## (111)-oriented aluminum with 21.8 × 10¹⁴ oxygen atoms/cm² added to its bare surface, recoil ejection of AlO from the surface, AlO kicked as a unit along the outward surface normal, shared ligands included, bound by 4 Al-Al, 3 Al-O and 2 O-Al bonds, Al 0.66 Å below the topmost atom, 0.83 nm² supercell, T = 0 K, one 15.28 eV recoil trajectory
r2SCAN molecular dynamics results
vertical displacement of AlO at 6.63 fs: 0.540 Å
vertical displacement of AlO at 13.69 fs: 1.07 Å
vertical displacement of AlO at 20.09 fs: 1.50 Å
vertical displacement of AlO at 28.7 fs: 2.01 Å
vertical displacement of AlO at 39.49 fs: 2.55 Å
vertical displacement of AlO at 50.92 fs: 3.01 Å